Simulation summary

1. aluminum (Al) [Fm-3m, cubic]: PBEsol + transition-state theory with r2SCAN vibrations (remark: the same calculation in r2SCAN missed its lab check on diffusion in compounds, but not in pure metals) Arrhenius activation energy at 300 °C of the net-transport (not tracer) diffusivity of Al 1.41 eV, log10 of the net-transport (not tracer) diffusivity of Al in cm²/s at 100 °C -19.8, log10 of the net-transport (not tracer) diffusivity of Al in cm²/s at 300 °C -13.2, log10 of the net-transport (not tracer) diffusivity of Al in cm²/s at 400 °C -11.3